Calculated properties

When a Ge dangling bond (backed by three Ge) near the interface of GeO2 on Ge(001) (1.4 Å into the Ge from interface 2) is calculated with r2SCAN (remark: one site in one model; one charge is only metastable; the same calculation in HSE06 failed its lab check on Si and SiC), the transition level above valence band of Ge (+1/0) is -0.46 eV and the transition level above valence band of Ge (0/-1) is -0.07 eV.